Computed values

## ZrRuNiZn in F-43m
hybrid DFT (HSE06) results
calculated Eg: 0.00 eV

## Ag₅AlF₈ in C2/m
AK13 results
calculated minimum direct band gap: 2.196 eV

## Nb₃CuAu₂Zn₆ in Cmmm, -1.2% strain applied along the [010] axis
CHGNet 0.3.0 (machine-learned potential) results
strain energy per atom: 0.219 meV/atom
uniaxial stress σ (positive in tension): -0.363 GPa

## Mg₃HfTi₂Ir₃Ga₃ in Imm2
PBEsol+DMFT results
largest long-lived d-shell local moment in the paramagnetic state: 0.043 μB
highest instantaneous on-site magnetic moment of the d electrons: 1.627 μB

## sinoite (Si₂N₂O), (100) in-plane biaxial strain of -0.8%
DFT (r2SCAN) results
remark: without LO-TO splitting
highest-frequency Γ mode without LO–TO splitting: 1079 cm^-1

## In₂Ga₄P₃Sb₃ in P3m1
r²SCAN+SOC results
atomic volume: 26.3 Å³ per atom

## YScO₃ in Imma
hybrid DFT (HSE06) results
calculated minimum direct band gap: 5.221 eV

## ordered BaHf₀.₅Zr₀.₅SiO₅ in P1̄
DFT (PBEsol) results
remark: doubtful
atomic volume: 14.2 Å³ per atom